DFT results

With r2SCAN, we obtain for orthorhombic HfZr2Ti5N4 [Amm2, no. 38] (remark: doubtful: it includes the strain energy of another functional's geometry) an energy of mixing from Zr3Ti5N4 and Hf3Ti5N4 in the Amm2 structure of 0.556 meV/atom.

Calculations on hexagonal NbSiC2 [P6_3mc, no. 186] with MACE-MPA-0 (machine-learned potential) yield a formation energy of 0.07 eV/atom.

Calculations on the (0001) surface of Fe2S3 [R-3c] (9.3 Å film) with PBE (remark: doubtful) yield a density of states within about 0.4 eV of the Fermi level of 0.973 states/eV per atom.

Calculations on monoclinic In4P3As [Cm, no. 8] with PET-MAD-S 1.6 (machine-learned potential) yield a lowest optical phonon at the zone centre (negative if imaginary) of 51.88 cm⁻¹.

Calculations on a (010)-oriented surface of orthorhombic TaNbN2 [Pmm2, no. 25] (13.2 Å thick layer) with r2SCAN yield a density of states within about 0.2 eV of the Fermi level of 0.333 states/eV per atom.

Calculations on rhombohedral NaSr3IrO6 [R-3c, no. 167] with PBEsol yield a density of states within about 0.4 eV of the Fermi level of 0.385 states/eV per atom, a spin polarisation near the Fermi level of -57.12 % and a largest spin moment on one atom of 0.807 μB.

Calculations on Si substituting for Tl in TlBS3 [P21/c] (12.5% Si) with r2SCAN yield a lattice constant a of 6.774 Å, a lattice constant b of 12.48 Å, a lattice constant c of 5.850 Å, a mean distance from the doped site to its 12 nearest neighbours of 3.142 Å and a change in volume per atom of 0.450 %.

With r²SCAN+rVV10, we obtain for a sheet of orthorhombic carbon [Fmmm, no. 69] (N = 5 layers) (remark: doubtful) a cleavage energy of 0.45 J/m2.

With PBE, we obtain for orthorhombic TiVSi4 [F222, no. 22] (remark: doubtful: it includes the strain energy of another functional's geometry) a formation energy of -0.50 eV/atom.

With PBEsol, we obtain for tetragonal HfZrN2 [P4/mmm, no. 123] a formation energy of -1.97 eV/atom.

In the lab, CdS (P63mc) shows a = 4.16, c = 6.76 Å (wurtzite, 300 K). Calculations on wurtzite cadmium monosulfide with PBEsol yield a lattice constant a of 4.130 Å and a lattice constant c of 6.720 Å.

With LDA, we obtain for the (11-20) surface of Al2AsSb [R3m] (4.2 Å film) an ionization potential of 5.42 eV.

As measured, In2O3 (Ia-3) has an electron affinity of 4.5 eV. Calculations on a (100)-oriented surface of Rh2O3(II)-type diindium trioxide (4.0 Å thick layer) with vdW-DF-C09 yield an electron affinity of 5.19 eV.

Calculations on the (110) surface of AgPS3 [C2/m] (5.7 Å film) with PBE+D3 (remark: doubtful: it includes the strain energy of another functional's geometry) yield a surface energy of 0.18 J/m2.

Calculations on InAlSe2 [Cm] with PBE+D3(BJ) yield a lattice constant a of 11.37 Å, a lattice constant b of 3.941 Å, a lattice constant c of 13.63 Å and a β of the conventional cell of 110.3 °.

With PBEsol, we obtain for Ag substituting for Cu in Cu2In2SeS3 [C2] (1 in 8) a theoretical gap between filled and empty levels of 0.021 eV.

With r2SCAN, we obtain for a (001)-oriented surface of B1 silver monochloride (10.9 Å thick layer) a surface energy of 0.22 J/m2.

Calculations on trigonal Li4Fe4S4Te3Se [P3m1, no. 156] with LDA yield a density of states within about 0.4 eV of the Fermi level of 0.637 states/eV per atom and an energy of mixing from LiFeSSe and LiFeSTe in the P3m1 structure of -3.479 meV/atom.

Calculations on a (11-20)-oriented surface of rhombohedral TiNiSi4 [R-3m, no. 166] (3.6 Å thick layer) with LDA yield a work function of 4.43 eV.

Calculations on arsenic on the germanium site in rhombohedral GeCSi6 [R3, no. 146] (1 of 4 replaced) with PBE yield a lattice constant a of 8.935 Å, a lattice constant c of 5.577 Å, a mean distance from the doped site to its 4 nearest neighbours of 2.301 Å and a change in volume per atom of 0.146 %.

With PBE+rVV10L, we obtain for silver on the titanium site in tetragonal TiNbRu2 [P4/mmm, no. 123] (25% Ag doping, +1% biaxial strain in the (001) plane) (remark: doubtful) a density of states within about 0.4 eV of the Fermi level of 0.495 states/eV per atom.

Calculations on a (001)-oriented surface of B1 germanium carbide (6.5 Å thick layer) with r²SCAN+D3(BJ) (remark: doubtful: it includes the strain energy of another functional's geometry) yield a surface energy of 1.18 J/m2.

Calculations on the (100) surface of rutile HfO2 [P42/mnm] (7.3 Å film) with PBE yield a surface energy of 1.28 J/m2.

Calculations on Pt5S2Se8 [P-3m1] with PBE+D3(BJ) yield a lattice constant a of 3.731 Å and a lattice constant c of 23.91 Å.